Simulation summary

We ran GW (G0W0@PBE) on SnCl4 [P2/c] and found that its calculated band-gap energy is 4.60 eV. When SnVSe2S2 [P3m1] (2 + 2 superlattice) is calculated with PBE+D3(BJ), the calculated band-gap energy is 0.00 eV.